Calculated properties

With PBE+D3(BJ), we obtain for neutral Al$_\text{In}$ in orthorhombic ordered In$_{0.5}$Al$_{0.5}$P$_{0.5}$Sb$_{0.5}$ [Pmm2, no. 25] (32-atom cell, from the pure elements) (remark: doubtful: it includes the strain energy of another functional's geometry) a formation energy of -0.46 eV.